First-principles data

Calculations on ordered Ge0.25Si0.75 [I-42d] (-1.5% [100] uniaxial strain) with HSE06 hybrid DFT yield a calculated minimum vertical band gap of 1.134 eV, an E(ε) − E(0) of 1.856 meV/atom and a uniaxial stress (+ tensile, − compressive) of -1.890 GPa. With HSE06 hybrid DFT, we obtain for N2 O3 Ti3 [Cmcm] a calculated minimum vertical band gap of 2.853 eV.